{"formula": "Ag3YTe3", "sg": "No. 148", "case": "(10-10)-oriented surface, top layer half a layer of Ag3YTe3, then Ag3YTe3, from the bulk band edges", "xc": "HSE06 hybrid DFT", "electron affinity (EA) [eV]": 3.28}
{"formula": "zincblende AlSb", "case": "point defect Al_Sb", "xc": "r2SCAN+rVV10 with HSE06 band edges", "remark": "further charges may be stable", "photoluminescence linewidth at room temperature for recombination of a valence-band hole with the defect in charge state -2 [eV]": 0.24}
{"formula": "Nb2CS MAX phase", "sg": "P63/mmc", "case": "dilute O solute on C's site", "xc": "r2SCAN meta-GGA", "solution energy at the solubility limit [eV]": 1.70, "relaxation volume ΔV_rel [Å³ per solute atom]": 0.6}
{"formula": "Tl3BSe3", "sg": "No. 11", "case": "point defect V_B", "xc": "r2SCAN+rVV10 with HSE06 band edges", "remark": "further charges may be stable", "(−/+) charge transition level above the VBM [eV]": 0.32, "(−/+) charge transition level below the CBM [eV]": 0.91, "(3−/−) charge transition level above the VBM [eV]": 0.62, "(3−/−) charge transition level below the CBM [eV]": 0.61}
{"formula": "BeAg2GeS4", "sg": "No. 82", "case": "point defect V_Ge, in the growth that favours it most", "xc": "r2SCAN with HSE06 band edges", "remark": "further charges may be stable", "formation energy (charge -4, Fermi level at VBM) [eV]": 10.37}
{"formula": "black P", "sg": "Cmce", "case": "C on P's site, in the growth that favours it most", "xc": "r2SCAN+rVV10 with HSE06 band edges", "formation energy (charge 0, Fermi level at VBM) [eV]": 1.89, "formation energy (charge -1, Fermi level at VBM) [eV]": 1.91}
{"formula": "h-BN", "sg": "P63/mmc", "case": "N on B's site next to interstitial H", "xc": "HSE06 hybrid DFT", "remark": "the host may rearrange around N_B–H_i(-1)", "total magnetisation (charge state -1) [μ_B]": 0}
{"formula": "ordered ScTe0.5S0.5", "sg": "No. 160", "xc": "r2SCAN meta-GGA", "density of states at the Fermi level with spin-orbit coupling [per eV per atom]": 0.12}
{"formula": "YbPo", "sg": "Fm-3m", "case": "(111) surface, ending in half a plane of Yb over Po", "xc": "r2SCAN+rVV10", "outward relaxation of surface Yb atoms relative to the slab center [angstrom]": -0.47}
{"formula": "CsSrF3", "sg": "Pm-3m", "case": "(110) surface, ending in half a plane of F over CsSrF, from the bulk band edges", "xc": "r2SCAN meta-GGA", "electron affinity (EA) [eV]": 0.70}
{"formula": "La2Se3O9", "sg": "No. 62", "case": "point defect Mg_La, in the growth that favours it most", "xc": "r2SCAN with HSE06 band edges", "remark": "further charges may be stable", "defect formation enthalpy with the Fermi energy at midgap [eV]": 1.01}
{"formula": "As2TeSe2", "sg": "No. 12", "case": "point defect Ge_As, site 4i at 0.3 0 0.86", "xc": "r2SCAN+rVV10 with HSE06 band edges", "remark": "The perfect crystal gains by a distortion that a defect or a carrier set off in another calculation, so it is probably unstable at 0 K, and these numbers are for the undistorted form", "photoluminescence linewidth at room temperature for recombination of a conduction-band electron with the defect in charge state 0 [eV]": 0.25}
{"formula": "wurtzite ZnO", "sg": "No. 186", "case": "Al_Zn-In_Zn pair", "xc": "HSE06 hybrid DFT", "pair binding energy (positive means attraction) for (Al_Zn-In_Zn)^{2+} from Al_Zn^{+} + In_Zn^{+} [eV]": -0.48}
{"formula": "Te2SO7", "sg": "No. 31", "case": "(010)-oriented surface, top layer O, then S (out of SO2), 2 O (out of SO2), O and 2 Te", "xc": "r2SCAN+rVV10", "E_surf [J/m2]": 0.50}
{"formula": "YSeF", "sg": "P21/m", "case": "(10-1) surface, ending in Se over Y (out of YSe) and Se, from the bulk band edges", "xc": "r2SCAN meta-GGA", "IP [eV]": 6.23}
{"formula": "Cs3B6H12Se4Br", "sg": "No. 186", "case": "point defect Ba_Cs", "xc": "r2SCAN with HSE06 band edges", "(−/+) charge transition level above the VBM [eV]": 4.28, "(−/+) charge transition level below the CBM [eV]": 1.34}